Task: estimate the rVV10 result for a neutral Sn-on-S antisite (next to 1 Nb and 2 Sn) in SnHfNb2S8 (space group P2/m) (24-atom cell).
Answer: density of electronic states g(E) within roughly 0.4 eV on either side of the Fermi level 0.389 states/eV per atom

Task: estimate the r2SCAN-L result for Ti₄Hf₃N₇ (space group R3̄m, #166).
Answer: density of electronic states g(E) within roughly 0.4 eV on either side of the Fermi level 0.380 states/eV per atom

Q: What does mBJ give for Sn₂Sc₃LaSr₂O₁₂ (space group R3, #146)?
A: The mh* (harmonic average over directions) is 2.323 m_e.

Q: What does PBEsol give for Ba₂SeH₂ (space group I4/mmm, #139)?
A: The C44 is 15.21 GPa, the polycrystalline Poisson's ratio ν (Hill average) is 0.288, the longitudinal acoustic velocity (polycrystalline average) is 3.532 km s⁻¹, the polycrystalline transverse sound velocity is 1.926 km s⁻¹ and the θD from elastic constants is 223.8 K.